First-principles data

| Crystal | Space group | Case | Functional | Remark | Result | experiment |
|---|---|---|---|---|---|---|
| Hf2V2GeSi | P4mm | neutral V interstitial, 24-atom cell, from the pure elements | DFT (PBE) | doubtful | formation energy 4.90 eV | - |
| MgIn3 | Pm-3m | Cd substituting for Mg, 1 in 8 | DFT (PBE) | doubtful | density of states within about 0.4 eV of the Fermi level 0.424 states/eV per atom | - |
| PbSnSTe | R3m, rhombohedral | neutral Te vacancy, 28-atom supercell, elemental reference states | DFT (PBEsol) | doubtful: it includes the strain energy of another functional's geometry | formation energy 2.46 eV | - |
| Li4PCl | R-3m, rhombohedral | (11-20)-oriented surface, 8.4 Å thick film | PBE0@PBE | - | calculated band gap 2.84 eV | - |
| ordered CoAuIn1.5Al1.5 | Pm, monoclinic | - | revPBE | - | volume 18.7 Å³ per atom | - |
| ordered Ga0.4Al0.6Sb | Imm2, orthorhombic | neutral Sb vacancy (next to 1 Al and 3 Ga), 30-atom supercell, elemental reference states | SCAN | doubtful: it includes the strain energy of another functional's geometry | formation energy 3.38 eV | - |
| AlCu | - | (11-20)-oriented slab, ≈8-Å-thick layer, film plane {110} in the underlying cubic frame, outermost Cu exchanged for Pt | r2SCAN meta-GGA | - | work function 4.69 eV | - |
| RuB2 | Pmmn | - | DFT (PBE) | doubtful: it includes the strain energy of another functional's geometry | formation energy -0.28 eV per atom | - |
| Mg2HgZnO4 | Amm2 | - | r2SCAN meta-GGA | - | formation energy -1.83 eV per atom | - |
| BiSbS3 | - | 2D form | LAK | doubtful | electron affinity 4.91 eV | - |
| InGaZnO4 | Imma | - | r2SCAN+D4 | - | formation energy -1.90 eV per atom | - |
| NiGa2S4 | P-3m1 | sheet, 2 layers | rev-vdW-DF2 | doubtful: the smearing may have much effect on the result | density of states within about 0.2 eV of the Fermi level 0.367 states/eV per atom; spin polarisation near the Fermi level -22.67 %; largest spin moment on one atom 1.122 μB | - |
| alpha-cristobalite germanium(IV) oxide | - | (001)-oriented surface, 12.6 Å thick film | DFT (PBEsol) | - | electron affinity 5.95 eV | - |
| Sb2Se3 (diantimony triselenide) | - | 2D form | r2SCAN meta-GGA | - | ionization potential 5.85 eV | - |
| TiSi2O6 | C2, monoclinic | F at the O position (site 3 of 3), 1 in every 24 substituted | r2SCAN meta-GGA | - | calculated widest gap near the Fermi level 3.418 eV; calculated gap between filled and empty levels 1.032 eV | - |
| AgCrSeTe | R3m, rhombohedral | - | PET-OMat-S (machine-learned potential) | without LO-TO splitting | highest zone-center phonon frequency 283 cm⁻¹ | - |
| Li2Si2O5 (LS2) | P2, monoclinic | vanadium at the Si position, 1 in every 8 substituted | DFT (PBE) | - | net spin moment of the cell 1 μB; largest spin moment on one atom 0.925 μB | - |
| Li4AgCl5 | R-3m, rhombohedral | Hg at the Li position (site 2 of 2), 1 in every 12 substituted | DFT (PBE) | - | substitution energy 3.82 eV | - |
| ordered W0.5Mo0.5O3 | P4mm, tetragonal | Ta at the W position, 1 in every 4 substituted | BLYP | doubtful: it includes the strain energy of another functional's geometry | substitution energy -0.84 eV | - |
| ZnSiBi2 | R3m, rhombohedral | - | PET-MAD-S 1.6 (machine-learned potential) | - | bulk modulus 42 GPa | - |
| ordered Ge0.5Si1.5C3 | Cm, monoclinic | - | vdW-DF2 | - | density of states within about 0.4 eV of the Fermi level 0.166 states/eV per atom | - |
| ordered CdSe0.1S0.1Te0.8 | Cm, monoclinic | - | DFT (PBE) | - | calculated band gap 0.30 eV | - |
| 2H-gallium monosulfide | - | 2D form, thickness of 2 layers | r2SCAN+D3(BJ) | - | hole mass (harmonic mean over directions) 3.106 m_e | - |
| Ta2WPtSi4 | Pm, monoclinic | - | DFT (PBE) | - | mean distance from Si to its 6 nearest neighbours 2.596 Å | - |
| Ga4AlAs5 | I-4 | (100) surface, 13.5 Å film | DFT (PBEsol) | - | mean distance to the nearest neighbour 2.483 Å; distance between the film's outermost nuclei 12.38 Å; shortest distance between two atoms 2.442 Å | - |
| MgZnGa4O8 | F-43m | - | SevenNet-0 (machine-learned potential) | - | shear modulus (Hill average) 64.03 GPa; Young's modulus (Hill average) 169.6 GPa; highest zone-centre vibration of the computed cell 658.4 cm⁻¹; energy of mixing from ZnGa2O4 and MgGa2O4 in the Fd-3m structure -1.778 meV/atom; Poisson's ratio (Hill average) 0.324; longitudinal speed of sound in a polycrystal 6.719 km/s | - |
| C16 Zr2Rh | - | Au at the Rh position, 1 in every 8 substituted | r2SCAN meta-GGA | - | density of states within about 0.4 eV of the Fermi level 1.179 states/eV per atom | - |
| ordered Mg5Al0.5In1.5 | Cm, monoclinic | - | DFT (PBE) | - | volume 22.9 Å³ per atom | - |
| AlSb (aluminium antimonide) | P3m1, trigonal | Te at the Sb position, +2.25% (0001) epitaxial strain, dopant fraction 1/18 | DFT-LDA | - | calculated widest gap near the Fermi level 0.448 eV; calculated gap between filled and empty levels 0.000 eV | undoped AlSb (phase not stated): band gap = 1.6 eV (indirect, conduction minimum near X) |
| ordered In0.6Al0.4P | R3m, rhombohedral | - | PET-OMat-S (machine-learned potential) | - | shear modulus (Hill average) 36.33 GPa; Young's modulus (Hill average) 92.27 GPa; elastic constant C11 120.4 GPa; elastic constant C12 42.48 GPa; elastic constant C13 35.24 GPa; elastic constant C33 134.9 GPa | - |
| Ge2Sb2Se5 | P-3m1, trigonal | - | DFT-LDA | doubtful: it includes the strain energy of another functional's geometry | formation energy -0.23 eV per atom | - |
| Sn3SiGe5C9 | P31m, trigonal | - | DFT-LDA | - | energy of mixing from SnSi2C3 and SnGe2C3 in the P3m1 structure -0.725 meV/atom | - |